{"formula": "Rb2RuCl4Br2 (100)", "sg": "I4/mmm", "case": "film thickness 3.6 Å", "xc": "PBEsol", "vacuum work function [eV]": 5.61}
{"formula": "HfTi2C", "sg": "Cmmm", "case": "O_{i}^0 defect, 36-atom supercell, elemental reference states", "xc": "HSE06", "remark": "doubtful: it includes the strain energy of another functional's geometry", "formation energy [eV]": -5.20}
{"formula": "gamma-Ni2SiO4", "case": "Cl_{O} defect, site fraction 1/16", "xc": "optB86b-vdW", "total magnetic moment per cell [μ_B]": 15, "largest single-site spin moment (m_max) [μ_B]": 1.529}
{"formula": "HfZrIn2N4", "sg": "Imma", "xc": "BEEF-vdW", "N(E) within ~0.4 eV of EF [states/eV per atom]": 0.187}
{"formula": "SrMg2Ti2O7", "sg": "Imm2", "case": "Sr_{i}^0 defect, 24 atoms/cell", "xc": "HSE06", "remark": "doubtful", "computed largest eigenvalue gap in the neighborhood of the Fermi level [eV]": 3.182, "total magnetic moment per cell [μ_B]": 0.250, "largest single-site spin moment (m_max) [μ_B]": 0.191}
{"formula": "RuPtNi2Al2", "sg": "P4mm", "xc": "PET-OMat-S (machine-learned potential)", "volume per atom [A^3/atom]": 12.9}
{"formula": "ScGe", "sg": "Pnma", "xc": "PBEsol", "N(E) within ~0.2 eV of EF [states/eV per atom]": 0.462}
{"formula": "Ba3AuGa", "sg": "Fmmm", "case": "neutral Ga vacancy, 30-atom cell, from the pure elements", "xc": "PET-OMAD-S (machine-learned potential)", "formation energy [eV]": 1.42}